Sr2Y2Au2Se3S3 (Pm)
functional: SOGGA11
remark: doubtful: the cell and its end members may not have kept one structure
E_mix (ref. SrYAuSe3 and SrYAuS3, both P21/m): 21.66 meV/atom

Sn4P5N3 (R3, no. 146)
functional: PBEsol
average volume per atom: 17 A^3/atom

K2NaAg3C6N6 (P-31m, no. 162), neutral Ag vacancy defect (VAg), supercell size: 36 atoms
functional: PBEsol
total spin magnetic moment of the cell: 1 Bohr magnetons
maximum atom-resolved spin moment: 0.175 Bohr magnetons

GeNO2 (Pm), neutral O vacancy (site 3 of 4), 32-atom cell
functional: M06-SX
calculated max. energy gap near EF: 4.316 eV
calculated occupied-unoccupied gap: 4.316 eV

AcSCl (F-43m, no. 216), Se-on-Cl substitution (SeCl), 1 of 16 replaced
functional: r2SCAN+D3(BJ)-ATM
total spin magnetic moment of the cell: 1 Bohr magnetons
maximum atom-resolved spin moment: 0.364 Bohr magnetons

Ga12Al9Ge2P19 (P1, no. 1), middle dopant pair
functional: HSE06
remark: doubtful: it includes the strain energy of another functional's geometry
defect–defect interaction energy (negative if attractive): 0.118 eV

MgCo5Ga4 (P4/mmm, no. 123)
functional: HSE06
calculated band gap: 0.0 eV

Cd3Zn2S3Te2 (Cm, no. 8), Hg-on-Cd substitution (HgCd) (site 2 of 3), 1 of 9 replaced
functional: r²SCAN
substitution energy E_sub: 1.1 eV

K3BP2 (C2/c, no. 15), (110) slab, 12.3 Å thick
functional: HSE06
calculated lowest direct band-gap energy E_dir: 2.081 eV

BaPtAuBiSb (P2_1/m, no. 11)
functional: PET-OMat-S (machine-learned potential)
K0: 65 GPa

Ni2Mo3O8 (P6_3mc, no. 186), Li-on-Ni substitution (LiNi) (6-fold site), 1 of 4 replaced
functional: PBEsol
remark: doubtful: the cells may differ in a second way, such as a distortion that only some of them made, so their differences needn't come from the stated change
maximum atom-resolved spin moment: 1.508 Bohr magnetons

NbV3Te8 (R-3m, no. 166), nanosheet, layer number N = 1
functional: HSE06+D3(BJ)
remark: doubtful: the cells may differ in a second way, such as a distortion that only some of them made, so their differences needn't come from the stated change
workfunction: 5.0 eV

ScHf2N3 (P-3m1), (10-10) surface, 8.2 Å film
functional: PET-OMat-S (machine-learned potential)
surface energy γ: 2.7 J/m^2

HfRhGe (P-62m, no. 189)
functional: r²SCAN
formation enthalpy: -0.9 eV/atom

Ta4SnC2As (P-6m2)
functional: r²SCAN
unit-cell edge length a: 3.298 Å
unit-cell edge length c: 12.69 Å

TaNb7As3P5 (C2, no. 5), neutral Nb vacancy defect (VNb) (site 1 of 4), 32-atom supercell, elemental reference states
functional: r2SCAN+SOC
E_form: 4.3 eV

GeSbTe (Pnna, no. 52), nanosheet, layer number N = 1
functional: r²SCAN
calculated lowest direct band-gap energy E_dir: 1.585 eV

Sc4AsSbBi2 (P2/m), neutral Bi vacancy (site 2 of 2), 32-atom cell, from the pure elements
functional: r²SCAN
E_form: 2.6 eV

Al3PAs2 (Cmc21), (010) surface, 10.3 Å film
functional: HSE12
E_vac − E_CBM: 3.6 eV

AgF3 (Pnma, no. 62), (001) slab, 8.4 Å thick
functional: r²SCAN
remark: doubtful: it includes the strain energy of another functional's geometry
surface energy γ: 0.4 J/m^2

Gd2ZrO5 (Cmcm, no. 63), (001) slab, 16.3 Å thick
functional: r²SCAN
E_vac − E_CBM: 1.0 eV

NiAu2In (I4/mmm, no. 139), (100) slab, 8.1 Å thick
functional: HISS
remark: doubtful: it includes the strain energy of another functional's geometry
surface energy γ: 1.1 J/m^2

chalcopyrite AgGaSe2, Te-on-Ga substitution (TeGa), doped with 25% tellurium
functional: TASK
total spin magnetic moment of the cell: 1 Bohr magnetons
maximum atom-resolved spin moment: 0.255 Bohr magnetons

Nb2PdSi2 (P4/mbm, no. 127), (100) slab, 15.9 Å thick
functional: HSE06
remark: doubtful: it includes the strain energy of another functional's geometry
surface energy γ: 2.6 J/m^2

NaBaHgBi (F-43m, no. 216), neutral antisite Na on the Ba sublattice (NaBa), supercell size: 32 atoms
functional: r²SCAN
mean outward displacement of first-shell atoms from the defect site: -0.225 Å
maximum host-atom displacement: 0.336 Å

SrAu2Ag2 (I4/mmm), (100) surface, 8.3 Å film
functional: HSE06
remark: doubtful: it includes the strain energy of another functional's geometry
surface energy γ: 0.8 J/m^2

Ca4SeTe3 (Cmmm, no. 65), As-on-Se substitution (AsSe), 1 of 4 replaced
functional: SCAN+rVV10
remark: doubtful: it includes the strain energy of another functional's geometry
substitution energy E_sub: 3.0 eV

Ca2RhPd3Ge4 (P-4m2, no. 115), Li-on-Pd substitution (LiPd) (5-fold site), doped with 16.7% lithium
functional: HSE06
DOS within ~0.4 eV of EF: 0.336 states/eV per atom

Zr4AuIn3 (P4/mmm, no. 123), Na-on-Zr substitution (NaZr) (next to 8 In and 4 Zr), 1 of 16 replaced
functional: r²SCAN
substitution energy E_sub: 1.1 eV

Ba8Au2P2TeSeS2 (Pm)
functional: PET-OMAD-S (machine-learned potential)
average volume per atom: 35 A^3/atom

CaMg2LaAg4 (R-3m, no. 166), neutral Ag vacancy defect (VAg) (14-fold site), 32-atom supercell, elemental reference states
functional: LDA
remark: doubtful: it includes the strain energy of another functional's geometry
E_form: 0.7 eV

Hf2Ni3CuAl2 (P3m1), (11-20) surface, 4.1 Å film
functional: r2SCAN+rVV10
DOS within ~0.2 eV of EF: 0.756 states/eV per atom